Compound, Space group, System, Method, Remark, Result, expt.
orthorhombic Cs4PCl, Pmc21, "point defect V(Cl) (q = 0), 24 atoms per supercell", DFT-PBEsol, "doubtful: the moment doesn't fit the electron count, so bands are partly filled on this k-mesh", theoretical HOMO-LUMO energy gap ΔE_HL 0.000 eV, -
wurtzite CdS, P63mc, -, DFT-PBEsol, -, lattice parameter a 4.124 Å; c-axis lattice parameter 6.710 Å, "a = 4.135, c = 6.749 Å (wurtzite, 298 K)"